DFT results

amorphous Si3N4 with 4.3 NH2 and 4.3 NH per nm², band of the bend of NH bonded to Hf and two Si (the higher in wavenumber of 2 such; one mode per cell) at the reacting site after the step N-H* + Hf(NMe2)4 → N-Hf(NMe2)3* + HNMe2, 1.2 nm² cell by r2SCAN+rVV10 (remark: not checked against measurements; one small patch, and a learned potential made the glass; the product may have lower forms) → infrared intensity per cell for polarization perpendicular to the surface 0.1 km/mol
amorphous SiO2 with 4.1 OH per nm², band of the O-C stretch of CH2 bonded to C and O (mixed with the C-C stretch of CH3 bonded to C; one mode per cell) at the reacting site after the step O-H* + SiMe3(OEt) → O-SiMe2(OEt)* + CH4, 1.5 nm² cell by rev-vdW-DF2 (remark: not checked against measurements; one small patch, and a learned potential made the glass; the product may have lower forms) → infrared intensity per cell for polarization perpendicular to the surface 1.5 km/mol
clean Rh(111), band of the umbrella of CH3 bonded to three Rh (one mode per cell) at the reacting site after the step InMe3 → InMe2* + Me*, simulation cell of 1.0 nm² by r2SCAN+rVV10 (remark: not checked against measurements; the product may have lower forms) → infrared intensity per cell for polarization perpendicular to the surface 7.1 km/mol
pristine Si(100) in the p(2×2) asymmetric-dimer structure, band of the Si-Cl stretch of Cl bonded to Si (one mode per cell) at the reacting site after the step SiMe3Cl → SiMe3* + Cl*, simulation cell of 1.2 nm² by GGA-PBEsol (remark: not checked against measurements; the product may have lower forms; rough, from few k-points) → sum of the two in-plane components of the infrared intensity per cell 23 km/mol
clean Ru(0001), band of the rock of CH3 bonded to Pt (6 modes per cell) at the reacting site after the step Pt(MeCp)Me3 → C9H15Pt* + H* (Pt(MeCp)Me3 dissociates at a C-H bond of the ring's methyl), simulation cell of 1.0 nm² by rev-vdW-DF2 (remark: not checked against measurements; the product may have lower forms) → infrared intensity per cell for polarization perpendicular to the surface 9.8 km/mol
AlN(101̄0) with 1 ML NH₂ atop surface Al and 1 ML H atop surface N (one per site), band of the N-C stretch of CH3 bonded to N (mixed with the C-C stretch of CH3 bonded to C; the 3rd highest in wavenumber of 3 such; 2 modes per cell) at the reacting site after the step N-H* + Hf(NEtMe)4 → N-Hf(NEtMe)3* + HNEtMe, simulation cell of 0.9 nm² by r2SCAN+rVV10 (remark: not checked against measurements; noisy force constants; the product may have lower forms) → infrared intensity per cell for polarization perpendicular to the surface 4.0 km/mol
hydroxylated monoclinic HfO2(-111), with 2.3 terminal OH and 2.3 bridging OH per nm², band of the Hf-O stretch of OH bonded to Hf (mixed with the torsion of OH bonded to Hf; one mode per cell) at the reacting site before the step O-H* + InMe3 → O-InMe2* + CH4, 1.3 nm² cell by GGA-PBEsol (remark: not checked against measurements; rough, from few k-points) → sum of the two in-plane components of the infrared intensity per cell 26 km/mol
bare α-Al₂O₃(0001) slab, band of the rock of CH3 bonded to N (the 3rd highest in wavenumber of 4 such; one mode per cell) at the reacting site after the step SiMe2(NMe2)2 → SiMe2(NMe2)* + NMe2*, simulation cell of 1.4 nm² by GGA-PBEsol (remark: not checked against measurements; other bonds also changed, which the equation doesn't show; the product may have lower forms; rough, from few k-points) → sum of the two in-plane components of the infrared intensity per cell 2.3 km/mol